## SrInP (P4/nmm), (1 0 0) surface, 8.6 Å thick film
HSE06 results
density of states within about 0.2 eV of the Fermi energy: 0.218 states/eV per atom

## Mo3CoNi2Si3 (Imm2), (010) surface, 8.1 Å film
HSE06 results
theoretical energy band gap: 0.0 eV

## LaGa2Al4 (Cmmm), (1 0 0) surface, 8.5 Å thick film
TM results
density of states within about 0.2 eV of the Fermi energy: 0.492 states/eV per atom

## CdHg4S5 (Cm)
HSEsol results
theoretical min. direct gap: 0.565 eV

## Ba6Ni5O15 (R32), Se(Ni) center (site 2 of 3), sublattice concentration 1/5
PBEsol+U results
cell spin magnetic moment: 4.001 μB
maximum local spin moment: 1.746 μB

## PtSbSe (P213), (0 0 1) surface, 6.3 Å thick film
r²SCAN results
remark: doubtful: it includes the strain energy of another functional's geometry
surface energy σ: 0.5 J/m²

## Au3Cu5 (Cmmm)
PET-MAD-S 1.6 (machine-learned potential) results
mean atomic volume: 14 Å³/atom

## CoPt3, thin (111)-oriented layer, ≈11-Å-thick layer
PBEsol+DMFT results
max. long-lived d moment (PM state): 1.810 μB
max. instantaneous d moment: 2.001 μB

## Fe2Co5Ni3 (P3m1), Mn substituting for Fe (next to 3 Co, 6 Fe and 3 Ni), 25% Mn
HSE06 results
density of states within about 0.4 eV of the Fermi energy: 0.381 states/eV per atom
spin polarization near E_F: -47.98 %
cell spin magnetic moment: 35.67 μB
maximum local spin moment: 3.539 μB

## Ti3RuCoCu (P4mm), W(Ti) center (next to 4 Co, 4 Ru and 6 Ti), sublattice concentration 1/12
PET-OMat-S (machine-learned potential) results
substitutional energy: 1.5 eV

## chromium(III) nitride (I4/mmm), H(N) center, sublattice concentration 1/16
rVV10 results
density of states within about 0.4 eV of the Fermi energy: 0.438 states/eV per atom
cell spin magnetic moment: 0.001 μB
maximum local spin moment: 2.308 μB

## cotunnite hafnium(IV) oxide (Pnma), Co(Hf) center, 12.5% Co substitution
GW (G0W0 from r2SCAN) results
remark: doubtful: the cells may be in different spin or electronic states, so their differences needn't come from the stated change
theoretical largest spacing between adjacent energy levels near the Fermi level: 2.147 eV
theoretical energy separation between the highest filled and lowest empty states: 1.339 eV
experimental value: undoped HfO2 (phase not stated): band gap 5.8 eV (approximate value)

## Sc6MoAs2 (P-62m)
GGA-PBEsol results
incompressibility: 85 GPa

## stannite Cu2HgSnTe4, Ag(Cu) center, sublattice concentration 1/8
r2SCAN+rVV10 results
theoretical energy separation between the highest filled and lowest empty states: 0.000 eV

## Sc4AsTe3 (I4/mmm), P(Te) center (site 1 of 2), sublattice concentration 1/12
r²SCAN results
density of states within about 0.4 eV of the Fermi energy: 0.565 states/eV per atom

## PtAuBi6 (C2/m), neutral Va(Au) center, 32-atom host supercell
HSE12 results
density of states within about 0.4 eV of the Fermi energy: 0.396 states/eV per atom

## KYRuH6 (F-43m), Ba(K) center, sublattice concentration 1/8
GGA-PBEsol results
remark: doubtful: the moment doesn't fit the electron count, so bands are partly filled on this k-mesh
cell spin magnetic moment: 0.777 μB
maximum local spin moment: 0.034 μB

## NiCu3 (R-3m), (11-20) surface, 5.0 Å thick film
GGA-PBEsol results
density of states within about 0.2 eV of the Fermi energy: 0.784 states/eV per atom
spin polarization near E_F: -42.08 %
maximum local spin moment: 0.414 μB

## Mg3TiNi4 (P4/mmm)
HSE06 results
theoretical energy band gap: 0.0 eV

## Nb2Ni9Cu (P4/mmm)
r2SCAN+rVV10 results
density of states within about 0.4 eV of the Fermi energy: 0.670 states/eV per atom

## GaAlNAs (Cm), neutral Al(As) center (next to 1 Al and 3 Ga), 36-atom host supercell
GGA-PBEsol results
avg. 1NN radial relaxation around the defect (+ outward, − inward): -0.004 Å
maximum atomic displacement in the host lattice: 0.404 Å

## MnIr3 (Pm-3m)
GGA-PBEsol results
lattice parameter a: 3.775 Å
density ρ: 19.49 g/cm3
nearest-neighbor distance averaged over all atoms: 2.670 Å
average bond length from Mn to its 12 closest atoms: 2.670 Å

## zirconium monogermanide (Pnma), (0 0 1) surface, 13.4 Å thick film
LDA results
density of states within about 0.2 eV of the Fermi energy: 0.530 states/eV per atom

## Hg2Zn4SeTe5 (Cm), neutral Te(Hg) center (next to 2 Se and 2 Te), 36-atom supercell, elemental reference states
LAK results
remark: doubtful: it includes the strain energy of another functional's geometry
formation energy E_f: 1.6 eV

## Mg5Zn2O7 (Immm)
DD-PBE0 results
theoretical largest spacing between adjacent energy levels near the Fermi level: 5.950 eV
theoretical energy separation between the highest filled and lowest empty states: 5.950 eV

## In3Al2AsSb4 (C2)
HSE06 results
formation energy: -0.3 eV/atom

## TaMo2WSe8 (Pmm2)
r2SCAN+D3(BJ) results
density ρ: 7.895 g/cm3
nearest-neighbor distance averaged over all atoms: 2.538 Å
lattice parameter a: 3.343 Å
unit-cell edge length b: 12.90 Å
unit cell dimension c: 5.795 Å
average bond length from W to its 6 closest atoms: 2.535 Å

## Ag5In (R3m), Hg(In) center, sublattice concentration 1/4
r²SCAN results
remark: doubtful
substitutional energy: 0.0 eV

## Cr6AlP (Pm-3)
r²SCAN results
density of states within about 0.4 eV of the Fermi energy: 0.652 states/eV per atom

## tristrontium diarsenide (Immm), (0 1 0) surface, 6.0 Å thick film
LDA results
E_vac − E_CBM: 1.5 eV

## Sc6AsP2Sb3 (C2/m)
r2SCAN+SOC results
formation energy: -1.4 eV/atom

## Ca3ZnAl3Sn2 (P-62m), (10-10) surface, 18.8 Å thick film
r²SCAN results
nearest-neighbor distance averaged over all atoms: 2.884 Å
slab thickness between the outermost nuclei: 17.77 Å
closest atom–atom distance: 2.781 Å